OsSbSe [P2$_{1}$/c] | r2SCAN meta-GGA | bulk modulus B$_{0}$ 146 GPa